{"formula": "low-density amorphous InGaZnO₄ (4.75 g/cm³)", "case": "metal with a share of the trapped electrons at an O vacancy holding one H (charge -1; with two electrons trapped on metals)", "xc": "LAK on r²SCAN geometries", "remark": "such values missed their lab check; a learned potential made the glass; some sites may ionize in a larger cell; some sites aren't minima in HSE06; most sites are probably less stable than at charge +1", "mean absolute ⁷¹Ga quadrupolar coupling constant C_Q over 5 sites where that atom is Ga [MHz]": 24.5, "smallest magnitude of the ⁷¹Ga quadrupole coupling constant C_Q over 5 sites where the metal is Ga [MHz]": 10.0, "largest absolute ⁷¹Ga NQCC (C_Q) across 5 sites where that atom is Ga [MHz]": 52.7, "standard deviation (1σ) of the magnitude of the ⁷¹Ga quadrupolar coupling constant C_Q over 5 sites where that atom is Ga [MHz]": 17.6}
{"formula": "adsorbed NH₂ on bare Cu(100)", "case": "0.99 intact molecules per nm²", "xc": "vdW-DF2", "shortest N-Cu bond length between adsorbate and surface [Å]": 2.01}
{"formula": "an isolated pair of neutral Al atoms", "case": "lowest electronic state found, relative to the separate atoms", "xc": "scalar-relativistic r²SCAN", "remark": "not checked against measurements", "interatomic potential energy U(r) at r = 0.1 Å [eV]": 12486.2, "interatomic potential energy U(r) at r = 0.125 Å [eV]": 8767.8, "interatomic potential energy U(r) at r = 0.15 Å [eV]": 6472.0, "interatomic potential energy U(r) at r = 0.2 Å [eV]": 3828.0, "interatomic potential energy U(r) at r = 0.25 Å [eV]": 2413.0, "interatomic potential energy U(r) at r = 0.3 Å [eV]": 1602.1}
{"formula": "gas-phase reaction As(O)H⁻ → AsO + H⁻", "xc": "ωB97M-V//ωB97X-D3(BJ)", "remark": "not checked against measurements", "dissociation energy (T = 0 K) [eV]": 3.03}
{"formula": "the gas-phase dissociative ionization e⁻ + IrO2H → Ir(O)H⁺ + O + 2 e⁻", "xc": "B2GP-PLYP-D3(BJ)//ωB97X-D3(BJ)", "remark": "not checked against measurements", "thermodynamic threshold energy at 0 K [eV]": 15.73}
{"formula": "dissociative ionization of gaseous SbH₂(SiH₃) by electron impact to give SbH₂ + SiH₃⁺ + 2 e⁻", "xc": "B2GP-PLYP-D3(BJ)//ωB97X-D3(BJ)", "remark": "not checked against measurements", "thermodynamic threshold energy at 0 K [eV]": 10.46}
{"formula": "Pt(MeCp)Me3 adsorbed on hydroxylated wurtzite ZnO(10-10), with 3.0 terminal OH, 3.0 bridging OH and 3.0 H2O per nm²", "case": "0.75 intact molecules per nm²", "xc": "rev-vdW-DF2//r²SCAN+rVV10", "remark": "not checked against measurements", "adsorption energy E_ads (negative = exothermic) [eV]": -0.54}
{"formula": "a-SiO₂ with an OH site density of 4.1 sites/nm²", "case": "reaction O-H* + Ru(tmm)(CO)3 → O-Ru(CO)3(tmm·H)* (Ru(tmm)(CO)3 = tricarbonyl(trimethylenemethane)ruthenium) at a full inhibitor layer of trimethoxy(phenyl)silane (bound by SiPh(OMe)3 + H* → SiC8H11O2* + CH4O; 2.1 per nm²), less one molecule per cell,, at a gas pressure of 10 Pa, in a 1.45 nm² simulation cell", "xc": "transition-state theory on HSE06-D3(BJ)//r²SCAN+rVV10", "remark": "not checked against measurements; from a constrained structure, not a true saddle; one patch of a glass that a learned potential made; the product can fall back, so it assumes a further step that takes 1 s; the reference layer relaxed to a lower form; the slab has a lower form; with estimated vibrations", "lg(r_net / s⁻¹) per site, competing pathways excluded, T = 150 °C": -12.1, "lg(r_net / s⁻¹) per site, competing pathways excluded, T = 250 °C": -10.4, "lg(r_net / s⁻¹) per site, competing pathways excluded, T = 350 °C": -10.7}
{"formula": "Al(CH₃)Cl₂(ads) → AlCl₂(ads) + CH₃(ads) on Ni(111)", "xc": "harmonic transition-state theory on r²SCAN+rVV10//rev-vdW-DF2", "remark": "the same calculation in rev-vdW-DF2 missed its lab check on barriers; a bond is so stretched that an adsorbate may be little more than its pieces; no saddle, as the path falls straight to the products", "log10 of the rate constant of the forward reaction in s⁻¹ at 200 °C": 9.7, "log10 of the rate constant of the forward reaction in s⁻¹ at 300 °C": 10.1, "log10 of the rate constant of the forward reaction in s⁻¹ at 400 °C": 10.3}
{"formula": "MoO₂(NH₂)Br₂* + H* → MoO₂(NH₂)Br* + HBr* on the Mo/N-terminated β-Mo₂N(001) surface", "xc": "r²SCAN+rVV10//rev-vdW-DF2", "remark": "this method puts whole depositions too far uphill", "energy of reaction with all species adsorbed separately [eV]": 0.98}
{"formula": "cubic SiC", "sg": "No. 216", "case": "(111)[1-10] shear loading, all other σij = 0", "xc": "r2SCAN", "min. Si-C distance at max. stress (neighbors defined at zero strain) [Å]": 1.84, "largest separation of initially neighbouring silicon and carbon atoms at the highest stress reached [Å]": 1.98}
{"formula": "N₂H₄* dissociation to 2 NH₂* on the Rh(111) surface covered with 3.0 CH₂CHCH₂ per nm²", "case": "slab cell with a surface area of 1.01 nm²", "xc": "rev-vdW-DF2", "remark": "this method missed its lab check on clean surfaces' barriers; any barrier to entering the layer is left out", "apparent activation barrier, referenced to the gas-phase reactant [eV]": -0.69}
{"formula": "c-BN", "case": "V_B–V_N, charge +2, spin 1, about C3v symmetry, nucleus: B with 4 N at 1.52 to 1.58 Å, 1.52 Å from the atom with the most spin, mean of 6 alike", "xc": "r²SCAN on HSE06 geometries", "net unpaired spin inside the atomic Voronoi polyhedron [electrons]": -0.003}
{"formula": "the gas-phase dissociative ionization e⁻ + CF3CH=CF2 → CF2CHCF2⁺ + F + 2 e⁻", "case": "parent molecule: 1,1,3,3,3-pentafluoropropene", "xc": "PBE0-D3(BJ)//ωB97X-D3(BJ)", "thermodynamic threshold energy at 0 K [eV]": 12.26}
{"formula": "electron-impact ion-pair formation from gas-phase ZnCl₂(NH₃) giving ZnCl(NH₃)⁺ and Cl⁻", "xc": "r²SCAN-D4//ωB97X-D3(BJ)", "remark": "not checked against measurements", "thermodynamic threshold energy at 0 K [eV]": 7.25}
{"formula": "gas-phase dissociation InMeBr → InMe + Br", "xc": "PBE0-D3(BJ)//ωB97X-D3(BJ)", "remark": "not checked against measurements", "bond dissociation energy at 0 K [eV]": 2.36}